| Compound | Symmetry | System | Theory | Remark | Result |
|---|---|---|---|---|---|
| the second transition state in the aqueous oxidation of the Ge-Si bond of Ge(OH)F2-SiH3 (a cluster model of SiGe) by H2O2 | - | 3 further explicit waters, etchant at 1 mol/L, multistep oxidation; at this point: H transfer | ωB97M-V/SMD//B3LYP-D4 | - | IAO charge on the central Ge atom 0.97 e; q_IAO(leaving Si) 1.02 e |
| (10-10) surface of AlN with one OH group bonded to each outermost aluminum and one hydrogen atom to each outermost nitrogen | - | band of the Al-O stretch of OH bonded to Al (mixed with the bend of OH bonded to Al; motion of the slab's own bonds; 4 modes per cell) at the reacting site before the step O-H* + MoO2Cl2 → O-MoO2Cl* + HCl, 0.9 nm² cell | PBEsol | not checked against measurements | integrated IR absorption intensity per cell, polarised along the surface normal 190 km/mol |
| acid-hydrolytic Si-H bond rupture in the SiH2(GeH3)-H cluster of SiGe with H3O⁺ in water | - | 3 further explicit waters, etchant at 1 mol/L, direct path with no adduct | LC-ωPBE-D3(BJ)/SMD//B3LYP-D4 | this method missed its lab check; probably too high, as the hydronium must stay beside the bond | activation free energy at 25 °C (largest rise from the reactants or any earlier minimum) 133.5 kJ mol⁻¹; log10 of the pseudo-first-order Eyring rate constant per bond in s⁻¹ at 25 °C and 1 mol/L etchant -10.6 |
| a-InGaZnO4 terminated by OH at an areal density of 6.9 nm⁻² | - | band of the Al-O stretch of O bonded to Al, In and Zn (mixed with the Zn-O stretch of O bonded to Al, In and Zn; the higher in wavenumber of 2 such; one mode per cell) at the reacting site after the step O-H* + O-AlCl2* → (O)2AlCl* + HCl (earlier: AlCl3 monomer binds at O-H and loses Cl as HCl), 1.2 nm² cell | r2SCAN+rVV10 | such values missed their lab check in r2SCAN+rVV10; one small patch, and a learned potential made the glass; other bonds also changed, which the equation doesn't show; the product may have lower forms | ω_harm 659 cm-1; harmonic frequency with H replaced by D 661 cm-1 |
| gallium(III) nitride | - | H interstitial paired with a Fe-on-Ga substitution, in its lowest form at each charge | DD-r2SCAN | not checked against measurements | (0/+) defect level above the top of the valence band 1.68 eV; d(ET − EV)/dp, +1/0 level 3 meV/GPa; pressure coefficient of the depth of the (+1/0) charge transition level below the conduction band edge 35 meV/GPa |
| pristine molybdenum (110) substrate | - | C atom (bonded to N and 3 C; one of 2 alike) of intact adsorbed W(NtBu)2(NMe2)2, coverage 0.65 per nm² | r2SCAN ΔSCF on r2SCAN+rVV10 geometries | its lab check passed, but had no case like this; partly dissociated, with a bond stretched by over 18%; at best metastable, as a reacted form is lower | EB(C 1s) (EF = 0, calibrated to one experimental line) 285.94 eV |
| gaseous AsMe2(OiPr) | - | name: isopropoxydimethylarsine | G0W0@ωB97X-D3(BJ)//ωB97X-D3(BJ) | - | vertical ionization energy from occupied level 13 (counted from the HOMO, degenerate levels as one) 19.3 eV |
| bare TiC(100) | - | ordered monolayer of the amine C4H11N (R-NH2 → RNH2*, R = butyl), 5.36 molecules per nm², 1 per cell | optB88-vdW on rev-vdW-DF2 geometries | not checked against measurements; noisy by about 0.05 eV | Φ_bare 4.69 eV |
| amorphous SiO2 with 4.1 × 10¹⁴ F atoms/cm² | - | etch step (*O)3SiF + H2O(g) → (*O)2SiF(OH) + *OH (H2O breaking the Si-O back bond), at the Si that starts bonded to F at 1.56, O at 1.61, O at 1.62 and O at 1.64 Å, whose 1.62 Å bond breaks, 1.45 nm² cell | HSE06-D3(BJ)//r2SCAN+rVV10 with a CCSD(T) cluster correction | not checked against measurements; one patch of a glass that a learned potential made; one site of one small amorphous model; the surface is metastable, as it has a lower form | adsorption energy ΔE_ads of the unreacted species (more negative = more strongly bound) -0.24 eV; product energy minus the sum of the isolated reactant energies -0.97 eV |
| amorphous In-Zn-O with In:Zn = 1:5 | - | Zn atom (neighbours O at 1.88, 1.89 and 1.89 Å; nearest metal Zn at 2.74 Å; 2.58 Å from the defect) at an O vacancy (charge +2; the missing O was bonded to 2 In and 2 Zn; nearest metals Zn at 2.0 Å, In at 2.4 Å, Zn at 2.6 Å, In at 2.9 Å and Zn at 3.3 Å) | r2SCAN | such values missed their lab check; a learned potential made the glass | C_Q (e²qQ/h) of ⁶⁷Zn 53.7 MHz; η (EFG) 0.11 |
| gaseous Pt(OH)(dmap) | - | name: (1-dimethylamino-2-propoxo)(hydroxo)platinum | binary-encounter-Bethe (BEB) theory on Hartree-Fock orbitals with an ωB97M-V threshold | not checked against measurements | electron-impact total ionization cross section (TICS) at 50 eV 21.8 Å²; electron-impact total ionization cross section (TICS) at 70 eV 23.7 Å²; electron-impact total ionization cross section (TICS) at 100 eV 23.6 Å²; electron-impact total ionization cross section (TICS) at 200 eV 19.4 Å²; electron-impact total ionization cross section (TICS) at 500 eV 11.8 Å²; electron-impact total ionization cross section (TICS) at 1000 eV 7.21 Å² |
| magnesia | - | Mn-on-Mg substitution, charge +2, spin 3/2, about Oh symmetry, nucleus: O with 6 Mg at 2.09 to 2.12 Å, 3.62 Å from the atom with the most spin, mean of 8 alike | r2SCAN on HSE06 geometries | in a test radical the isotropic part was over 25% off the all-electron value | a_iso(¹⁷O) -0.40 MHz; ¹⁷O anisotropic hfi parameter (A∥ − a)/2 -0.25 MHz |
| the aqueous oxidation of the Ge-Ge bond of Ge(GeH3)2(OH)-GeH3 (a cluster model of germanium) by H2O2 | - | 3 further explicit waters, etchant at 1 mol/L, one-step oxidation | PBE0-D3(BJ)/SMD//B3LYP-D4 | this method missed its lab check; another saddle is lower in this method; ωB97M-V's barriers for Ge and SiGe are far above those from measured etch rates | log10 of the pseudo-first-order Eyring rate constant per bond in s⁻¹ at 25 °C and 1 mol/L etchant -12.3 |
| a 3-atom Nb cluster on bare monoclinic HfO2(-111) | - | lowest heaped or upright form | r2SCAN+rVV10 | the heaped form may be barely stable, or a saddle | closest Nb···Nb contact within the cluster 2.19 Å; distance to the nearest surface O atom 2.01 Å; net Bader charge of the cluster 0.68 e; ms of the cluster (Hirshfeld, net) 0.6 Bohr magnetons; adhesion energy of the cluster to the support, without cluster relaxation energy (positive = attractive) 4.58 eV |
| germanium segregated at the Ru(0001)∥Ta-terminated WC-type TaN(0001) coincidence interface | - | one solute atom per 1.01 nm², matched at 16:13 surface cells, rotated by 13.9°, TaN strained by 2.2% and 2.2% | RPBE | the same calculation in r2SCAN missed its lab check; an idealized interface, with no sites tried inside the TaN; the conductor would break within itself first | change in Griffith work of interfacial separation per solute atom (Rice-Wang, negative if embrittling), solute on the TaN fracture surface -0.90 eV |
| HfSiO4 glass | - | reaction Si-O + NH3 → Si-NH2 + H-O of one molecule with one Si-O bond, at one 1.62 Å bond picked as typical, with the attacked Si bonded to 4 O, and the leaving O to 2 Si at an angle of 133° to the bond | rev-vdW-DF2 on r2SCAN+rVV10 geometries | barely checked against measurements; a learned potential made the glass; other bonds change too; probably about 0.2 eV too low, to judge by coupled cluster on molecules; the search is unsure in glasses with a metal; includes the molecule's move from another atom, where it may react more easily; a higher saddle may lie on the way; the search may have missed a lower form | ETS − E(lowest state of the molecule beside the bond) 1.66 eV |
| protolytic elimination of HF from HfF4 + PH3 to form Hf(PH2)F3 in the gas phase | - | - | PW6B95-D3(BJ)//ωB97X-D3(BJ) | the same calculation in ωB97M-V missed its lab check on transition metals' reaction enthalpies | enthalpy of reaction at 298 K 163.0 kJ mol⁻¹ |
| clean 2×1-reconstructed diamond(001) | - | neutral P atom on C's site, 1.01 nm² cell | r2SCAN+rVV10 | a carrier lies partly on the slab's underside; a structure isn't fully relaxed; its electronic state is in doubt; the reference's carrier lies at the surface, so it depends on that one's depth | net Bader charge on the P atom in the second atomic layer 2.98 e |
| gaseous InCl2(hmds) | - | name: (bis(trimethylsilyl)amido)dichloroindium | G0W0@ωB97X-D3(BJ)//ωB97X-D3(BJ) | not checked against measurements | vertical ionization energy from occupied level 2 (counted from the HOMO, degenerate levels as one) 10.4 eV; vertical ionization energy from occupied level 3 (counted from the HOMO, degenerate levels as one) 11.1 eV; vertical ionization energy from occupied level 4 (counted from the HOMO, degenerate levels as one) 11.4 eV; vertical ionization energy from occupied level 5 (counted from the HOMO, degenerate levels as one) 11.7 eV; vertical ionization energy from occupied level 6 (counted from the HOMO, degenerate levels as one) 11.7 eV; vertical ionization energy from occupied level 7 (counted from the HOMO, degenerate levels as one) 12.2 eV |
| IrSi | Pnma | cleavage on the (001) plane, MnP-type structure, axes b < a < c, with a stepped cut in a cell of 5.54 × 6.50 Å | r2SCAN | not checked against measurements; r2SCAN probably overstates the clean faces' magnetism | relaxed work of separation W_sep for the lowest-energy structure found with r2SCAN (both surfaces combined) 4.31 J/m² |
| the reaction Co(CH2CHCH2)(CO)3* → Co(CH2CHCH)(CO)3* + H* on Co/Si-terminated CoSi(100) precovered with 5.1 I per nm² | - | 1.56 nm² cell | r2SCAN+rVV10//rev-vdW-DF2 | the same calculation in rev-vdW-DF2 missed its lab check on clean surfaces' barriers; the slab's lower magnetic state isn't used; it binds differently on the clean surface | TS energy shift, covered minus clean surface, gas-referenced 3.04 eV |
| MoF6(ads) → MoF5(ads) + F(ads) on Mo3Si(110) (Si termination, Mo precoverage 17.7 nm⁻²) | - | 1.35 nm² cell | harmonic transition-state theory on optB88-vdW//rev-vdW-DF2 | the same calculation in rev-vdW-DF2 missed its lab check on clean surfaces' barriers; no saddle, as the path falls straight to the products; may be too fast, as any rise to the separated fragments isn't counted | log10 of the reactive sticking probability at 300 °C 0.0 |
| S adsorbed on clean Al(100), coverage 3.1 nm⁻² | - | 1.27 nm² cell | r2SCAN+rVV10 | a rebuilt layer, which a real surface needn't reach; from a provisional projection | ⟨ICOHP⟩ of S–Al bonds, added S bound to 3 Al -4.66 eV; mean ICOBI per S–Al bond, added S with 3 Al neighbours 0.66 |
| HF2⁻ attack on Zn(OH)(H2O)2–OSn(OH)3 with Zn–O bond rupture in water (molecular model of indium, gallium, zinc or tin oxides such as IGZO or ITO) | - | 3 further explicit waters, etchant at 1 mol/L, a path on which the metal first binds the new group | ωB97M-V/C-PCM//B3LYP-D4 | this method missed its lab check; the metal has fewer neighbors than in many solids, so may react far more easily than its film; the metal may hold too few waters; ωB97M-V's barriers on metals are below measured ones; forms with a further bridge, which can be much lower, were left out | activation free energy at 25 °C (largest rise from the reactants or any earlier minimum) 45.3 kJ mol⁻¹; log10 of the pseudo-first-order Eyring rate constant per bond in s⁻¹ at 25 °C and 1 mol/L etchant 4.9 |